Calculated properties

alpha-Ta5Si3 (I4/mcm) by r²SCAN, from the Fermi surface -> mean plasma frequency 3.95 eV
TmCu₃Ni₄O₁₂ (Im-3) by r²SCAN, from the Fermi surface -> mean plasma frequency 2.47 eV
TiTa₄ (C2/m) by r²SCAN, from the Fermi surface -> mean plasma frequency 6.08 eV